| formula | symmetry | case | theory | net spin on the atom (in its Voronoi cell) [electrons] |
|---|---|---|---|---|
| monoclinic HfO2 | P21/c | Tc on Hf's site, charge +1, spin 1, about C1 symmetry, nucleus: Tc with 7 O at 1.93 to 2.15 Å, part of the defect and with the most spin | r2SCAN on HSE06 geometries | 1.559 |